zirconium tritelluride (space group P2_1/m, monoclinic)
functional: r²SCAN+rVV10
calculated E_gap: 0.0 eV
observed: band gap 0 eV (monoclinic, a metal, no gap)

dolomite-type BaSn(BO3)2
functional: HSE06
calculated E_gap: 5.7 eV